monoclinic HfO2 (P21/c), Si on Hf's site next to interstitial Cu, charge 0, spin 1/2, about C1 symmetry, nucleus: O with 1 Cu at 2.02 Å and 3 Hf at 2.13 to 2.22 Å, 2.02 Å from the atom with the most spin by DD-PBE0 on HSE06 geometries → ¹⁷O hyperfine coupling (Axx + Ayy + Azz)/3 -38.1 MHz, anisotropic ¹⁷O hyperfine coupling constant b (A∥ = a + 2b) -8.82 MHz, eQV_zz/h at the ¹⁷O nucleus -1.32 MHz, net spin within the atom's Voronoi cell 0.055 electrons
monoclinic ZrO2, niobium on the zirconium site, charge -1, spin 1, about C1 symmetry, nucleus: O with 2 Zr at 2.01 to 2.09 Å and 1 Nb at 2.13 Å, 2.13 Å from the atom with the most spin by HSE06 hybrid DFT → ¹⁷O hyperfine coupling (Axx + Ayy + Azz)/3 3.32 MHz, anisotropic ¹⁷O hyperfine coupling constant b (A∥ = a + 2b) 1.36 MHz, eQV_zz/h at the ¹⁷O nucleus -1.40 MHz, asymmetry parameter of the electric-field-gradient (EFG) tensor 0.39, net spin within the atom's Voronoi cell 0.069 electrons, s-projected spin magnetization within the atom's PAW sphere -0.001 electrons
corundum (Al2O3), nitrogen–hafnium complex (N_{O}–Hf_{Al}), charge +1, spin 1/2, about C1 symmetry, nucleus: O with 4 Al at 1.86 to 1.98 Å, 2.66 Å from the atom with the most spin by PBEsol on HSE06 geometries → ¹⁷O hyperfine coupling (Axx + Ayy + Azz)/3 -2.49 MHz, anisotropic ¹⁷O hyperfine coupling constant b (A∥ = a + 2b) -5.43 MHz, eQV_zz/h at the ¹⁷O nucleus 2.14 MHz, net spin within the atom's Voronoi cell 0.031 electrons